Calculated properties

crystal, symmetry, case, functional, remark, result
monoclinic C₆Cl₄S₄, P2₁/c, +1.2% [001] uniaxial strain, rVV10, -, "hole mass (harmonic mean over directions) 2.825 m_e; energy relative to the unstrained cell 0.034 meV/atom; uniaxial stress, positive in tension 0.024 GPa"
BaF2, P63/mmc, at 12 GPa, GGA-PBEsol, -, hole mass (harmonic mean over directions) 1.888 m_e; median energy of the optical transitions 13.01 eV
trigonal CaK₂MnO₈V₂, P3̄m1, -, r²SCAN, doubtful, hole mass (harmonic mean over directions) 7.626 m_e
triclinic BaCaPbSe₄Sr, P1, -, r²SCAN, -, hole mass (harmonic mean over directions) 0.634 m_e; energy relative to the P2/m order -7.701 meV/atom
orthorhombic C₃H₂₀N₄O₁₀, Fmm2, -, r²SCAN+D3(BJ), doubtful, hole mass (harmonic mean over directions) 5.787 m_e
orthorhombic AsRb₂Tl, Amm2, -, r²SCAN, -, hole mass (harmonic mean over directions) 0.744 m_e; shear modulus (Hill average) 7.08 GPa; Young's modulus (Hill average) 18.47 GPa; Poisson's ratio (Hill average) 0.304; longitudinal speed of sound in a polycrystal 2.322 km/s
monoclinic CHN₅O₃, Cc, -, DFT-LDA, doubtful, hole mass (harmonic mean over directions) 3.445 m_e
orthorhombic Sr₃As₂ (tristrontium diarsenide), Immm, -, r²SCAN, -, hole mass (harmonic mean over directions) 0.749 m_e; shear modulus (Hill average) 12.04 GPa; Young's modulus (Hill average) 31.54 GPa; energy relative to the P-3m1 structure 80.56 meV/atom; Poisson's ratio (Hill average) 0.309
orthorhombic ordered Al₀.₆₂₅Ga₀.₃₇₅N, C222, "+1.5% strain along the [100] axis, no transverse cell relaxation", GGA-PBEsol, doubtful, hole mass (harmonic mean over directions) 0.782 m_e
orthorhombic Al₂Ga₃InN₆, C222, -, r²SCAN, -, hole mass (harmonic mean over directions) 0.475 m_e; shear modulus (Hill average) 103.6 GPa; Young's modulus (Hill average) 263.2 GPa; Poisson's ratio (Hill average) 0.270; Vickers hardness (empirical estimate) 15.65 GPa
trigonal Al₂Mg₂Se₅, P3̄m1, under 1 GPa, GLLB-SC, -, hole mass (harmonic mean over directions) 0.733 m_e
hexagonal CaH₆LuNa, P6̄, -, BEEF-vdW, -, hole mass (harmonic mean over directions) 1.724 m_e
tetragonal Ba₂O₆ScTa, P4/mmm, -, GGA-PBEsol, doubtful, hole mass (harmonic mean over directions) 1.632 m_e
orthorhombic CCl₂F₃I, Cmce, +1.2% [001] uniaxial strain, rev-vdW-DF2, -, hole mass (harmonic mean over directions) 1.414 m_e
Ba2ULi2S5, C2/m, -, r²SCAN, doubtful, hole mass (harmonic mean over directions) 1.825 m_e
rhombohedral Al₆AsN₅, R3, -, optB88-vdW, -, hole mass (harmonic mean over directions) 0.843 m_e